Simulation summary

An O atom (neighbours Zn at 1.86 Å (which has 3 O), Zn at 1.92 Å (4 O), In at 2.11 Å (5 O); 3.58 Å from the defect) at an O vacancy (charge +1; the missing O was bonded to 2 Ga and 1 Zn; nearest metals Ga at 1.8 Å, Ga at 1.8 Å, Zn at 2.1 Å, Zn at 2.9 Å and Zn at 3.6 Å) in InGaZnO4 in a low-density amorphous state at 5.24 g/cm³ was studied in LAK on r²SCAN geometries (remark: a learned potential made the glass; the structure isn't a minimum in HSE06; this form is never the stable one in HSE06), where its spin-up minus spin-down s-electron count in the atomic PAW sphere equals 0.004 electrons and its p-projected spin density integrated over the atomic PAW sphere equals 0.062 electrons.